Calculated properties

crystal	symmetry	functional	formation energy [eV per atom]
CaIn₂PbCl₆	No. 146	PET-OMAD-S (machine-learned potential)	-1.38